Computed values

## BaSrAs2 in Cm
r²SCAN+rVV10 results
Sr quadrupolar coupling constant C_Q (absolute value): 20.5 MHz
highest NQR transition frequency for Sr: 3.23 MHz

## CaHfAs2 in R-3m
r2SCAN meta-GGA results
Hf quadrupolar coupling constant C_Q (absolute value): 378 MHz
highest NQR transition frequency for Hf: 81.1 MHz
V_zz at the As nucleus: -1.51 ×10²¹ V/m²
arsenic electric field gradient (EFG) asymmetry parameter: 0.00
As quadrupolar coupling constant C_Q (absolute value): 11.4 MHz
highest NQR transition frequency for As: 5.68 MHz

## TaNiRhPt in I-4m2
r2SCAN meta-GGA results
Ni quadrupolar coupling constant C_Q (absolute value): 19.6 MHz
highest NQR transition frequency for Ni: 9.81 MHz
V_zz at the Rh nucleus: 3.29 ×10²¹ V/m²
rhodium electric field gradient (EFG) asymmetry parameter: 0.00

## C12H6N4O2S2 in P21/c
r²SCAN+rVV10 results
S quadrupolar coupling constant C_Q (absolute value): 28.1 MHz
highest NQR transition frequency for S: 14.6 MHz

## ZrPd2Pt in Cmcm
r2SCAN meta-GGA results
Pd quadrupolar coupling constant C_Q (absolute value): 123 MHz
highest NQR transition frequency for Pd: 36.6 MHz

## NaCrP2S6 in P21/c
r2SCAN meta-GGA results
Cr quadrupolar coupling constant C_Q (absolute value): 5.36 MHz
highest NQR transition frequency for Cr: 3.01 MHz

## LaNiGeSi2 in I4mm
r2SCAN meta-GGA results
Ni quadrupolar coupling constant C_Q (absolute value): 2.37 MHz
highest NQR transition frequency for Ni: 1.19 MHz
V_zz at the Ge nucleus: -2.47 ×10²¹ V/m²
germanium electric field gradient (EFG) asymmetry parameter: 0.00
Ge quadrupolar coupling constant C_Q (absolute value): 11.7 MHz
highest NQR transition frequency for Ge: 1.95 MHz

## KAlVF6 in Imma
r²SCAN+U results
Al quadrupolar coupling constant C_Q (absolute value): 4.38 MHz
highest NQR transition frequency for Al: 1.31 MHz
V_zz at the V nucleus: -2.58 ×10²¹ V/m²
vanadium electric field gradient (EFG) asymmetry parameter: 0.74
V quadrupolar coupling constant C_Q (absolute value): 3.24 MHz
highest NQR transition frequency for V: 0.655 MHz

## CsRbS2 in Pnma
r²SCAN+rVV10 results
Rb quadrupolar coupling constant C_Q (absolute value): 3.22 MHz
highest NQR transition frequency for Rb: 1.63 MHz
V_zz at the S nucleus: 28.0 ×10²¹ V/m²
sulfur electric field gradient (EFG) asymmetry parameter: 0.00
S quadrupolar coupling constant C_Q (absolute value): 46.9 MHz
highest NQR transition frequency for S: 23.5 MHz

## SrMgAu2Ge in Imm2
r2SCAN meta-GGA results
Mg quadrupolar coupling constant C_Q (absolute value): 1.98 MHz
highest NQR transition frequency for Mg: 0.550 MHz
V_zz at the Ge nucleus: -10.6 ×10²¹ V/m²
germanium electric field gradient (EFG) asymmetry parameter: 0.25
Ge quadrupolar coupling constant C_Q (absolute value): 50.5 MHz
highest NQR transition frequency for Ge: 8.37 MHz

## RbK2VF6 in P21/c
r²SCAN+U results
K quadrupolar coupling constant C_Q (absolute value): 2.23 MHz
highest NQR transition frequency for K: 1.27 MHz
V_zz at the V nucleus: 8.68 ×10²¹ V/m²
vanadium electric field gradient (EFG) asymmetry parameter: 0.09
V quadrupolar coupling constant C_Q (absolute value): 10.9 MHz
highest NQR transition frequency for V: 2.34 MHz

## Ba4AsN in P2/m
r²SCAN+rVV10 results
N quadrupolar coupling constant C_Q (absolute value): 0.400 MHz
highest NQR transition frequency for N: 0.365 MHz

## TaSbO5 in C2/c
r2SCAN meta-GGA results
Sb quadrupolar coupling constant C_Q (absolute value): 132 MHz
highest NQR transition frequency for Sb: 36.0 MHz

## CuAu5Ge in C2/c
r2SCAN meta-GGA results
Ge quadrupolar coupling constant C_Q (absolute value): 34.6 MHz
highest NQR transition frequency for Ge: 5.75 MHz

## C4H5BrN2S in Pca21
r²SCAN+rVV10 results
Br quadrupolar coupling constant C_Q (absolute value): 46.6 MHz
highest NQR transition frequency for Br: 25.2 MHz

## La3IrAl3Sn2 in P-62m
r2SCAN meta-GGA results
Al quadrupolar coupling constant C_Q (absolute value): 9.75 MHz
highest NQR transition frequency for Al: 2.93 MHz
V_zz at the Sn nucleus: -22.3 ×10²¹ V/m²
tin electric field gradient (EFG) asymmetry parameter: 0.00

## CsBiBr4 in P21/c
r²SCAN+rVV10 results
Bi quadrupolar coupling constant C_Q (absolute value): 324 MHz
highest NQR transition frequency for Bi: 54.0 MHz

## Sc2HfCu4Si4 in Immm
r2SCAN meta-GGA results
Hf quadrupolar coupling constant C_Q (absolute value): 752 MHz
highest NQR transition frequency for Hf: 161 MHz
V_zz at the Cu nucleus: -2.18 ×10²¹ V/m²
copper electric field gradient (EFG) asymmetry parameter: 0.05
Cu quadrupolar coupling constant C_Q (absolute value): 11.6 MHz
highest NQR transition frequency for Cu: 5.81 MHz

## AgCdScCl6 in P-31c
r²SCAN+rVV10 results
Sc quadrupolar coupling constant C_Q (absolute value): 0.076 MHz
highest NQR transition frequency for Sc: 0.016 MHz
V_zz at the Cl nucleus: -8.25 ×10²¹ V/m²
chlorine electric field gradient (EFG) asymmetry parameter: 0.34
Cl quadrupolar coupling constant C_Q (absolute value): 16.3 MHz
highest NQR transition frequency for Cl: 8.30 MHz

## Ba2Ag4ZnIn3 in P-4m2
r2SCAN meta-GGA results
Zn quadrupolar coupling constant C_Q (absolute value): 13.2 MHz
highest NQR transition frequency for Zn: 3.97 MHz

## MgSb2F12 in C2
r²SCAN+rVV10 results
Sb quadrupolar coupling constant C_Q (absolute value): 77.2 MHz
highest NQR transition frequency for Sb: 23.0 MHz

## SrRhAlSi2 in I-4m2
r2SCAN meta-GGA results
Al quadrupolar coupling constant C_Q (absolute value): 1.84 MHz
highest NQR transition frequency for Al: 0.551 MHz
V_zz at the Si nucleus: 2.12 ×10²¹ V/m²
silicon electric field gradient (EFG) asymmetry parameter: 0.22

## CaPdSn4 in P21/m
r2SCAN meta-GGA results
Pd quadrupolar coupling constant C_Q (absolute value): 16.5 MHz
highest NQR transition frequency for Pd: 4.89 MHz

## LaMnCuC in P4/nmm
r2SCAN meta-GGA results
Mn quadrupolar coupling constant C_Q (absolute value): 32.6 MHz
highest NQR transition frequency for Mn: 9.78 MHz
V_zz at the Cu nucleus: 7.62 ×10²¹ V/m²
copper electric field gradient (EFG) asymmetry parameter: 0.00
Cu quadrupolar coupling constant C_Q (absolute value): 40.5 MHz
highest NQR transition frequency for Cu: 20.3 MHz

## TiPtAl in P-62m
r2SCAN meta-GGA results
Al quadrupolar coupling constant C_Q (absolute value): 4.91 MHz
highest NQR transition frequency for Al: 1.47 MHz

## C5H5BrClN in Pca21
r²SCAN+rVV10 results
Br quadrupolar coupling constant C_Q (absolute value): 604 MHz
highest NQR transition frequency for Br: 303 MHz
V_zz at the Cl nucleus: 3.15 ×10²¹ V/m²
chlorine electric field gradient (EFG) asymmetry parameter: 0.87
Cl quadrupolar coupling constant C_Q (absolute value): 6.22 MHz
highest NQR transition frequency for Cl: 3.48 MHz

## C24H16Cl2Cu2N2O2 in P-1
r²SCAN+rVV10 results
Cu quadrupolar coupling constant C_Q (absolute value): 46.4 MHz
highest NQR transition frequency for Cu: 25.4 MHz
V_zz at the O nucleus: 13.7 ×10²¹ V/m²
oxygen electric field gradient (EFG) asymmetry parameter: 0.15
O quadrupolar coupling constant C_Q (absolute value): 8.46 MHz
highest NQR transition frequency for O: 2.53 MHz

## Nb2Co in I4/mcm
r2SCAN meta-GGA results
Co quadrupolar coupling constant C_Q (absolute value): 7.07 MHz
highest NQR transition frequency for Co: 1.52 MHz

## Ti2CrMnIr2Al2 in P-4m2
r2SCAN meta-GGA results
Cr quadrupolar coupling constant C_Q (absolute value): 5.92 MHz
highest NQR transition frequency for Cr: 2.96 MHz
V_zz at the Mn nucleus: -1.44 ×10²¹ V/m²
manganese electric field gradient (EFG) asymmetry parameter: 0.10
Mn quadrupolar coupling constant C_Q (absolute value): 11.5 MHz
highest NQR transition frequency for Mn: 3.45 MHz

## Pb2CdO2Cl2 in C2/m
r²SCAN+rVV10 results
O quadrupolar coupling constant C_Q (absolute value): 0.810 MHz
highest NQR transition frequency for O: 0.225 MHz
V_zz at the Cl nucleus: -2.09 ×10²¹ V/m²
chlorine electric field gradient (EFG) asymmetry parameter: 0.83
Cl quadrupolar coupling constant C_Q (absolute value): 4.13 MHz
highest NQR transition frequency for Cl: 2.29 MHz

## TaPd8Zn2 in C2/m
r2SCAN meta-GGA results
Zn quadrupolar coupling constant C_Q (absolute value): 5.45 MHz
highest NQR transition frequency for Zn: 1.61 MHz

## Ba8Bi4H2O in I4/mmm
r²SCAN+rVV10 results
H quadrupolar coupling constant C_Q (absolute value): 0.0031 MHz
highest NQR transition frequency for H: 0.0024 MHz